First-principles data

Task: estimate the r2SCAN meta-GGA result for diffusion of zirconium in bulk ruthenium (remark: this method missed its lab check).
Answer: migration barrier of the Zr_Ru–V_Ru complex 2.35 eV